a-Zr0.9Sc0.1O1.95/4H-SiC interface | r2SCAN with hybrid band edges (remark: a learned potential made the glass; this method failed a lab check: barrier for electrons) | CBO (insulator − the semiconductor) 0.359 eV
LaScO3–BaHf0.25Zr0.75O3 heterointerface on a (001) BaSnO3 substrate | a dielectric-dependent hybrid with spin–orbit coupling | VBO (first layer − the second layer) 0.373 eV | calculated E_g(first layer) 6.044 eV | calculated E_g(second layer) 5.356 eV
Pd (111) deposited on MgF2 (100) (rutile type) | r2SCAN+rVV10 | interface spacing 2.39 angstrom
a-Al0.5Si0.5O1.07N0.46/4H-SiC interface | dielectric-dependent PBE0 (remark: a learned potential made the glass) | calculated E_g of the dielectric 6.415 eV
ZrSi2 on a Si (110) substrate, with interfacial Al | r2SCAN | interfacial energy per unit area (γ_int) 1.21 J/m2
Rh3Nb/a-HfO2 | r2SCAN (remark: a learned potential made the glass) | work function Φ of the detached electrode 4.418 eV | work of adhesion W_ad for rigid separation 2.064 J/m2
Mn3La/a-ZrO2 | r2SCAN (remark: a learned potential made the glass; this method failed a lab check: effective work function on HfO₂) | EWF 3.553 eV
orthorhombic Pd7Se4 (100)/rhombohedral GeSb2Te4 (0001) interface | r2SCAN+rVV10 | minimum interfacial distance 2.56 angstrom | interface dipole 0.29 eV
monolayer GeS on NiAl(110) | r2SCAN+rVV10 with HSE06 band edges (remark: the sheet didn't stay whole; this method failed a lab check: a barrier's change between two contacts, against spectra) | electron Schottky barrier 1.231 eV | hole Schottky barrier 1.169 eV
Fm-3m NaCl(100) on F-43m AlP(100) | r2SCAN+rVV10 | interfacial work of separation 0.54 J/m2 | minimum interfacial distance 2.77 angstrom | interface dipole -2.42 eV
hexagonal Hf (0001)/hexagonal Na3As (0001) interface | r2SCAN+rVV10 (remark: this method failed a lab check: work of separation) | interfacial work of separation 0.77 J/m2
Sb_Si substitutional impurity at the Er3Si5(11-21)∥Si(001) interface, 1.69×10¹⁴ per cm² | HSE06 (remark: a nearly equal site gives another shift; a lone dopant may differ; an idealized interface; the same calculation in r2SCAN failed its lab check) | ΔE vs. main interface site (Si site, Si interior) 1.52 eV | substitutional impurity energy in the third atomic plane of silicon, referenced to the principal interface site 0.93 eV | relative energy when substituting for Si in the first Si atomic layer (main interface site = 0) 0.00 eV | energy relative to the main interface site (Si site, third atomic layer of Er3Si5) 0.03 eV | energy for Si-site substitution in the Er3Si5 interior with respect to the main interfacial site 0.44 eV